DFT results

Compound; Symmetry; Case; Functional; Result
Na9Li19Si7O28; P1; -; r2SCAN; average volume per atom 10 A^3/atom
Ba1 Ge2 Ru2; I4/mmm; (0 0 1)-oriented surface; r2SCAN; specific surface energy 0.8 J/m²